Calculated properties

[PBEsol] NiIr₃ in Pm-3m, #221 (remark: doubtful): magnetic moment = 0.36 μB/atom
[revM06] Al₃BN₂P₂ in Pm, #6: volume = 12.9 Å³/atom
[MS2] Pb6SSe3Te2 in Pmm2: hole mass (harmonic mean over directions) = 0.116 m_e
[LAK] Ru₂PtNi in Cmmm, #65, +0.8% (100) biaxial strain: volume = 14.0 Å³/atom
[HSE12s+SOC] Ti₃SSe₃Te₂ in P3m1, #156: theoretical band gap = 0.00 eV
[optB88-vdW] W2IrCu in Cmmm: volume = 14.6 Å³/atom
[HSE06] Ti₂ZnSn in I4/mmm, #139: theoretical band gap = 0.00 eV
[MVS] CuGa3Sb2Te2 in P-4m2: theoretical band gap = 0.92 eV